Compound	Space group	Method	Atomic volume [Å³/atom]
CI14Zr6	Cmce	r²SCAN+rVV10	34.6
NbMoSe4	P-6m2	r²SCAN+rVV10	21.5